First-principles data

According to transition-state theory on rev-vdW-DF2//r2SCAN+rVV10, H2 adsorbed on a full inhibitor layer of trimethoxy(propyl)silane (bound by Si(nPr)(OMe)3 + H* → SiC5H13O2* + CH4O; 2.5 per nm²) on a-HfO2 with an OH site density of 6.7 sites/nm² (1.19 nm² cell) (remark: r2SCAN+rVV10 missed its lab check on layers' densities and losses; one patch of a glass that a learned potential made; the reference surface relaxed to a lower form) has a log10 k_des (k_des in s⁻¹) for desorption of the intact molecule at 150 °C of 12.1, a log10 k_des (k_des in s⁻¹) for desorption of the intact molecule at 250 °C of 12.0, a log10 k_des (k_des in s⁻¹) for desorption of the intact molecule at 350 °C of 11.9 and a log10 k_des (k_des in s⁻¹) for desorption of the intact molecule at 450 °C of 11.8.

At the transition-state theory on r2SCAN+rVV10 level, tricarbonyl(trimethylenemethane)ruthenium adsorbed on a full inhibitor layer of benzenethiol (bound by PhSH + NH2* → C6H5S* + NH3; 3.4 per nm²) on a-Si3N4 slab terminated by NH2 (4.3 nm⁻²) and NH (4.3 nm⁻²) (1.16 nm² cell) (remark: not checked against measurements; one patch of a glass that a learned potential made; the slab has a lower form; with estimated vibrations) shows a log10 k_des (k_des in s⁻¹) for desorption of the intact molecule at 150 °C of 12.9.

According to transition-state theory on optB88-vdW//r2SCAN+rVV10, TiBr4 adsorbed on a full inhibitor layer of (dimethylamino)trimethylsilane (bound by SiMe3(NMe2) + H* → SiC3H9* + C2H7N; 0.7 per nm²) on methylated amorphous SiO2 (a model of SiOCH), with 2.8 Si-CH3 and 1.4 OH per nm² (1.45 nm² cell) (remark: not checked against measurements; one patch of a glass that a learned potential made; the slab may have a lower form; with estimated vibrations) has a log10 k_des (k_des in s⁻¹) for desorption of the intact molecule at 250 °C of 11.5 and a log10 k_des (k_des in s⁻¹) for desorption of the intact molecule at 400 °C of 12.7.

According to transition-state theory on rev-vdW-DF2//r2SCAN+rVV10, methoxo(methyl)bis(methylcyclopentadienyl)hafnium adsorbed on a full inhibitor layer of pyridine (bound by pyridine → C5H4N* + ½ H2; 4.7 per nm²) on clean W(110) (1.48 nm² cell) (remark: not checked against measurements; with estimated vibrations) has a log10 k_des (k_des in s⁻¹) for desorption of the intact molecule at 150 °C of 12.9.